{"compound": "LiPtF6", "space_group": "R-3", "system": "+1% uniaxial strain along [0001]", "method": "AM05", "density of states within about 0.2 eV of the Fermi level [states/eV per atom]": 0.939}
{"compound": "Ge₃TiO₈", "space_group": "P2/m", "system": "cell parameters taken from Ge₃SiO₈", "method": "DFT (PBEsol)", "static dielectric constant": 23.1}
{"compound": "GaInNAs", "space_group": "P3m1", "method": "PET-MAD-S 1.6 (machine-learned potential)", "volume [Å³ per atom]": 19.0}
{"compound": "Sn₄Cu₃Au", "space_group": "C2", "system": "-1% equibiaxial strain in (001)", "method": "PET-MAD-S 1.6 (machine-learned potential)", "volume [Å³ per atom]": 19.6}
{"compound": "Eu₂STe", "space_group": "P4/mmm", "method": "HSE06 hybrid DFT", "magnetic moment [μB per atom]": 3.50}
{"compound": "γ-MoC", "system": "applied [11̄00]–[112̄0] shear of +1.5%", "method": "PET-OMAD-S (machine-learned potential)", "lowest optical phonon at the zone centre (negative if imaginary) [cm⁻¹]": 578.7}
{"compound": "SnSi₄C₅", "space_group": "P3m1", "system": "applied [11̄00]–[112̄0] shear of +2.25%", "method": "GFN1-xTB (tight binding)", "remark": "doubtful", "electron effective mass [electron masses]": 0.58}
{"compound": "SnGe₂SiO₈", "space_group": "Cmmm", "system": "uniaxially strained by -1% along [100]", "method": "DFT (PBEsol)", "remark": "without LO-TO splitting", "highest zone-center phonon [cm⁻¹]": 839}
{"compound": "MnAl2O4 spinel", "space_group": "Fd-3m", "system": "-2.4% biaxial strain in the (001) plane", "method": "rigid-ion Morse (force field)", "energy relative to the unstrained cell [meV/atom]": 5.993, "mean in-plane stress, positive in tension [GPa]": -4.282}
{"compound": "ZnN4H8Br2", "space_group": "C2/m", "system": "-1% biaxial strain in the (001) plane", "method": "r2SCAN meta-GGA", "remark": "doubtful", "hole mass (harmonic mean over directions) [m_e]": 1.211}
{"compound": "Si₃Ge₂Sn", "space_group": "P3m1", "system": "-1.2% equibiaxial strain in (101̄0)", "method": "DFT (PBEsol)", "lattice constant c [Å]": 9.784, "density [g/cm³]": 4.246, "mean distance to the nearest neighbour [Å]": 2.411, "shortest distance from Ge to its first shell of neighbours [Å]": 2.423, "longest distance from Ge to its first shell of neighbours [Å]": 2.537, "strain normal to the (10-10) plane [%]": 0.829}
{"compound": "BiSbTe₂", "space_group": "P3m1", "system": "+1.2% equibiaxial strain in (0001)", "method": "PBE+D3(BJ)", "energy relative to the unstrained cell [meV/atom]": 1.928, "mean in-plane stress, positive in tension [GPa]": 0.794}
{"compound": "HfZr3O8", "space_group": "P-4m2", "system": "+0.75% biaxial strain in the (001) plane", "method": "DFT (PBE)", "lattice constant a [Å]": 3.644, "lattice constant c [Å]": 10.51, "density [g/cm³]": 6.903, "mean distance to the nearest neighbour [Å]": 2.084, "shortest distance from O to its first shell of neighbours [Å]": 2.080, "longest distance from O to its first shell of neighbours [Å]": 2.086}
{"compound": "Bi₄SeTe₅", "space_group": "Cm", "method": "rev-vdW-DF2", "formation energy [eV per atom]": -0.19}
{"compound": "PtRh", "space_group": "R3̄m", "system": "-1.5% equibiaxial strain in (101̄0)", "method": "SevenNet-l3i5 (machine-learned potential)", "volume [Å³ per atom]": 14.8}
{"compound": "Zn₄TeSe₃", "space_group": "P4̄3m", "method": "DFT (PBEsol)", "remark": "doubtful", "mean electronic relative permittivity": 8.151}